amorphous SiO2 with 4.1 OH per nm², reaction C8H18O3P* + H2O → OctPO3H2 + OH* at a full inhibitor layer of octylphosphonic acid (bound by OctPO3H2 + OH* → PC8H18O3* + H2O; 4.1 per nm²), 1.45 nm² cell, gas at 10 Pa by transition-state theory on HSE06-D3(BJ)//r2SCAN+rVV10 (remark: r2SCAN+rVV10 missed its lab check on layers' densities and losses; one patch of a glass that a learned potential made; the reference surface relaxed to a lower form; the slab has a lower form) -> Arrhenius desorption energy E_des of the gaseous product, T = 250 °C 1.35 eV, log10 of the desorption rate constant of the gaseous product in s⁻¹ at 250 °C 9.3
a-HfO2 (6.7 OH/nm²), reaction O-H* + Hf(OiPr)4 → O-Hf(OiPr)3* + iPrOH (Hf(OiPr)4 = tetraisopropoxohafnium) at a full inhibitor layer of (dimethylamino)trimethylsilane (bound by SiMe3(NMe2) + H* → SiC3H9* + C2H7N; 2.5 per nm²), 1.19 nm² surface unit cell, gas-phase pressure of 10 Pa by transition-state theory on ωB97M-V//r2SCAN+rVV10 (remark: not checked against measurements; a surface atom is drawn up, over an unknown barrier; one patch of a glass that a learned potential made; with estimated vibrations) -> Arrhenius desorption energy E_des of the gaseous product, T = 250 °C 0.70 eV, log10 of the desorption rate constant of the gaseous product in s⁻¹ at 250 °C 10.6